Simulation summary

DD-RSH-CAM run on inverse spinel zinc orthostannate [P4₁22], Co_{Sn} defect (remark: this charge state isn't settled) finished: r_min(Co–O), charge state q = -1 = 1.95 Å, distance of the Co atom from the lattice site, charge -1 = 0.01 Å